DFT results

compound  symmetry  theory  remark  result
SrSmFeO4  Aem2  r2SCAN+U  4f moments left out  largest site-resolved magnetic moment 3.87 μB; magnetization 0.00 T; ferromagnetic stabilization energy relative to the lowest competing magnetic order -220 meV per magnetic atom
Ca3Sc4O8  P4332  r²SCAN  -  K0 139 GPa